HSE06 gives tetragonal Mo₃Ta(101) (P4/nmm) (film 9.2 angstroms in thickness) a theoretical energy band gap of 0.0 eV.
HSE06 gives orthorhombic Ca₁₂GeO₄SiSn₂ (Pmm2) a theoretical energy band gap of 0.5 eV.
v2-sregTM predicts that an isolated sheet of trigonal Fe₂Ga₂S₅ (P3̄m1) (1-layer-thick film) (remark: not the ground state; doubtful: the gap is so narrow that the bands may be crossed or inverted) has a theoretical energy band gap of 0.0 eV.
PBEsol gives a (112̄0) surface slab of ordered Mg₀.₂₅Zn₀.₇₅Te (thickness ≈ 11 Å) a theoretical energy band gap of 2.0 eV.
HSE06 gives orthorhombic Ca₂S₄Sn(100) (Pbam) (film 17.6 angstroms in thickness) a theoretical energy band gap of 1.4 eV. In experiments on bulk Ca2S4Sn (orthorhombic), the band gap is 2.32 eV.
sX-LDA predicts that AgAs2 (P21/c) has a theoretical energy band gap of 0.7 eV.
HSE06 predicts that cubic Ca₂Rh (Fm3̄m) has a theoretical energy band gap of 0.0 eV.
HSE06 gives trigonal CdHgSSe(112̄0) (P3m1) (film 6.3 angstroms in thickness) a theoretical energy band gap of 2.4 eV.